Simulation summary

Crystal & Symmetry & Functional & Valence-band separation E$_{v1}$ − E$_{v2}$ [eV] \\
\hline
K2AgP & Cmcm & r²SCAN+rVV10 & 0.24 \\
C$_{10}$H$_8$O$_4$ & P$\bar{1}$ & r²SCAN+rVV10 & 0.43 \\
ordered MoTe$_{0.5}$S$_{1.5}$ & P3m1 & r²SCAN+rVV10 & 0.69 \\
AcNbON$_2$ & P4mm & r²SCAN & 1.07 \\